First-principles data

[r²SCAN] Pt2Te (0001) surface (P63/mmc), 17.4 Å thick layer: nearest-neighbor distance averaged over all atoms = 2.662 Å, slab thickness between the outermost nuclei = 16.01 Å, minimum distance between any two atoms = 2.604 Å
[r²SCAN] LaCu2SnSb (110) surface (P4/nmm), 8.8 Å thick layer: nearest-neighbor distance averaged over all atoms = 2.695 Å, slab thickness between the outermost nuclei = 7.232 Å, minimum distance between any two atoms = 2.535 Å
[r²SCAN] Rh2Pt3 (110) surface (I4/mmm), 7.7 Å thick layer: nearest-neighbor distance averaged over all atoms = 2.680 Å, slab thickness between the outermost nuclei = 5.703 Å, minimum distance between any two atoms = 2.672 Å
[HSE] scheelite-type SrCrO4 (001) surface, 9.2 Å thick layer: nearest-neighbor distance averaged over all atoms = 1.782 Å, slab thickness between the outermost nuclei = 8.012 Å, minimum distance between any two atoms = 1.613 Å
[r²SCAN] UWC2 (001) surface (Pnma), 11.0 Å thick layer: nearest-neighbor distance averaged over all atoms = 2.135 Å, slab thickness between the outermost nuclei = 10.31 Å, minimum distance between any two atoms = 1.984 Å
[r²SCAN] Ti3Ni2Si4 (001) surface (C2/m), 6.8 Å thick layer: nearest-neighbor distance averaged over all atoms = 2.368 Å, slab thickness between the outermost nuclei = 5.074 Å, minimum distance between any two atoms = 2.243 Å
[r²SCAN] Pd8Cu2In (100) surface (C2/m), 13.2 Å thick layer: nearest-neighbor distance averaged over all atoms = 2.627 Å, slab thickness between the outermost nuclei = 12.11 Å, minimum distance between any two atoms = 2.500 Å
[GGA-PBEsol] Sc3NiAl3Si2, (10-10) film, film thickness ~11 Å, plane indexed on the ordered lattice, Y replacing the outermost Sc atoms: nearest-neighbor distance averaged over all atoms = 2.579 Å, out-of-plane distance between the outermost atoms = 10.51 Å, shortest interatomic distance between a substituted site and the remainder of the film = 2.805 Å
[r²SCAN] TaW6 (10-10) surface (R-3), 10.3 Å thick layer: nearest-neighbor distance averaged over all atoms = 2.662 Å, slab thickness between the outermost nuclei = 9.410 Å, minimum distance between any two atoms = 2.521 Å
[HSE] AgCd2GaS4 (100) surface (I-42m), 8.6 Å thick layer: nearest-neighbor distance averaged over all atoms = 2.340 Å, slab thickness between the outermost nuclei = 8.910 Å, minimum distance between any two atoms = 2.214 Å
[HSE06+D3] HfSnS4 (P21/m), sheet, 1 layer: nearest-neighbor distance averaged over all atoms = 2.527 Å, out-of-plane distance between the outermost atoms = 3.035 Å, a-axis lattice constant = 3.628 Å, cell length b = 12.64 Å
[r²SCAN] Y3PtZn3Si2 (10-10) surface (P-62m), 11.7 Å thick layer: nearest-neighbor distance averaged over all atoms = 2.685 Å, slab thickness between the outermost nuclei = 10.72 Å, minimum distance between any two atoms = 2.592 Å
[r²SCAN] CoGa2Al6 (001) surface (Immm), 12.4 Å thick layer: nearest-neighbor distance averaged over all atoms = 2.428 Å, slab thickness between the outermost nuclei = 10.73 Å, minimum distance between any two atoms = 2.338 Å
[r²SCAN] HfAg3 (P4/nmm), (100) surface, 4.8 Å film: nearest-neighbor distance averaged over all atoms = 2.853 Å, slab thickness between the outermost nuclei = 3.751 Å, minimum distance between any two atoms = 2.818 Å
[GGA-PBEsol] Mg5Zr4, (101) film, ~8 Å thick ({103} of the parent tetragonal lattice), outermost Mg replaced by Zn: nearest-neighbor distance averaged over all atoms = 2.789 Å, out-of-plane distance between the outermost atoms = 5.120 Å, shortest interatomic distance between a substituted site and the remainder of the film = 2.676 Å
[r²SCAN] TiVGe (101) surface (P4/nmm), 9.5 Å thick layer: nearest-neighbor distance averaged over all atoms = 2.504 Å, slab thickness between the outermost nuclei = 8.218 Å, minimum distance between any two atoms = 2.442 Å